With r2SCAN, we obtain for VMnCo4Ga2 (R-3m) (+3% biaxial strain in the (0001) plane, other dimensions held) (remark: doubtful) a net magnetization of 0.85 μB/atom.

Calculations on CsMoBr6 (R-3m) with HSE06 yield a net magnetization of 0.12 μB/atom.

Calculations on CsReCl6 (R-3m) (at 1 GPa) with PBEsol yield a net magnetization of 0.25 μB/atom.

Calculations on NiPd4In (Cmmm) with r²SCAN+rVV10 yield a net magnetization of 0.19 μB/atom.

With PBEsol, we obtain for Au5Ni4 (C2/m) (spins alternating (010) planes) (remark: doubtful) a net magnetization of 0.00 μB/atom.

Calculations on Ni5Si (C2/m) (on the lattice of Cu5Si) with WC yield a net magnetization of 0.17 μB/atom.

With PBEsol, we obtain for Ti5Cu6Al (Immm) (+1.6% biaxial strain in the (010) plane) a net magnetization of 0.30 μB/atom.

With PBEsol, we obtain for MnReIr8 (P4/m) (spins up-up-down) a net magnetization of 0.08 μB/atom.

Calculations on Cu2CoAl3 (P4/mmm) with r2SCAN yield a net magnetization of 0.12 μB/atom.

With HSE06, we obtain for Na2MoF6 (P-31m) (-0.75% biaxial strain in the (10-10) plane) a net magnetization of 0.22 μB/atom.

Calculations on Y3TiO (Pm-3m) with PBEsol yield a net magnetization of 0.14 μB/atom.

With rVV10, we obtain for NpRh2Ge2 (I4/mmm) a net magnetization of 0.88 μB/atom.

With rMS-RPBEl, we obtain for Ta4TiCrFe2 (P4/mmm) a net magnetization of 0.10 μB/atom.

Calculations on MoAl2SbO8 (Cmmm) with r2SCAN (remark: not the ground state) yield a net magnetization of 0.08 μB/atom.

With LDA, we obtain for Na2OsCl6 (R-3) (-1.5% biaxial strain in the (0001) plane) a net magnetization of 0.22 μB/atom.

With LDA, we obtain for NiPtO3 (R-3) a net magnetization of 0.00 μB/atom.